- clean (110)-oriented InP surface, surface In atom (bonded to 2 P, and to 2 O of the adsorbate; 0.2 Å below the adsorbate-free surface's top heavy atom) beside reacted O3 (split into 3 × O (on In and P)), 0.68 nm⁻² coverage: r2SCAN+rVV10 (remark: other products may be lower) shortest In-P bond distance 2.49 angstrom, longest In-P bond distance 2.50 angstrom, shortest In(surface)–O(adsorbate) bond length 2.17 angstrom, longest In–O(ads) bond length 2.37 angstrom